First-principles data

## TiMo5IrAg (space group Pmm2)
HSE06 results
density of states N(E) averaged over approximately EF ± 0.4 eV: 0.740 states/eV per atom

## monoclinic PbSnGe3Si (space group Cm, monoclinic)
LDA results
density of states N(E) averaged over approximately EF ± 0.4 eV: 0.103 states/eV per atom

## orthorhombic In6La5Sr (space group Immm, orthorhombic), neutral antisite strontium on the lanthanum sublattice (SrLa) (site 2 of 3), 24-atom supercell
r²SCAN results
density of states N(E) averaged over approximately EF ± 0.4 eV: 0.641 states/eV per atom

## BaCaLa2Rh (space group P4/mmm), neutral Ba vacancy, 30-atom cell
r²SCAN results
density of states N(E) averaged over approximately EF ± 0.4 eV: 0.992 states/eV per atom

## tetragonal CdMg5YLa (space group P4/mmm, tetragonal)
vdW-DF-cx results
density of states N(E) averaged over approximately EF ± 0.4 eV: 0.468 states/eV per atom

## orthorhombic Ga3V5 (space group Fmmm, orthorhombic)
PBEsol results
density of states N(E) averaged over approximately EF ± 0.4 eV: 0.676 states/eV per atom

## Ti2ZnSb3 (space group P-4m2), Au substituting for Zn, 1 in 4
PBEsol results
density of states N(E) averaged over approximately EF ± 0.4 eV: 0.657 states/eV per atom

## UPtGa5 (space group P4/mmm), Al substituting for Ga (12-fold site), 10% Al
PBEsol results
remark: not the ground state
density of states N(E) averaged over approximately EF ± 0.4 eV: 0.963 states/eV per atom
spin polarisation in the vicinity of the Fermi level: 39.92 %
total spin magnetic moment of the cell: 1.838 Bohr magnetons
largest atomic spin magnetic moment: 0.856 Bohr magnetons

## monoclinic AlTi5Sb2 (space group C2/c, monoclinic), neutral antisite titanium on the aluminum sublattice (TiAl), 32-atom supercell
r²SCAN results
density of states N(E) averaged over approximately EF ± 0.4 eV: 0.955 states/eV per atom

## orthorhombic CuPt4La2Si3 (space group C222, orthorhombic), substitutional zinc impurity at the platinum site (ZnPt) (site 1 of 3), 1-in-12 replacement
PBEsol results
density of states N(E) averaged over approximately EF ± 0.4 eV: 0.482 states/eV per atom

## monoclinic ordered CaAs0.25P1.75 (space group Cm, monoclinic)
HSE06 results
density of states N(E) averaged over approximately EF ± 0.4 eV: 0.134 states/eV per atom

## PtNi3Si4 (space group P21/m)
r²SCAN+rVV10 results
density of states N(E) averaged over approximately EF ± 0.4 eV: 0.271 states/eV per atom

## trigonal Al2WTi3C2 (space group P3m1, trigonal), neutral antisite tungsten on the aluminum sublattice (WAl) (next to 6 Al and 6 Ti), 32-atom supercell
r²SCAN+SOC results
density of states N(E) averaged over approximately EF ± 0.4 eV: 0.455 states/eV per atom

## tetragonal Al6CuTa (space group P4/mmm, tetragonal), substitutional zinc impurity at the copper site (ZnCu), 1-in-4 replacement
SCAN+rVV10 results
density of states N(E) averaged over approximately EF ± 0.4 eV: 0.494 states/eV per atom

## orthorhombic MoW2NbS8 (space group Imm2, orthorhombic), substitutional gallium impurity at the tungsten site (GaW), 1-in-4 replacement
rVV10 results
density of states N(E) averaged over approximately EF ± 0.4 eV: 0.531 states/eV per atom

## hexagonal Al2Pt3Mg3 (space group P6_3/mcm, hexagonal)
r²SCAN results
density of states N(E) averaged over approximately EF ± 0.4 eV: 0.346 states/eV per atom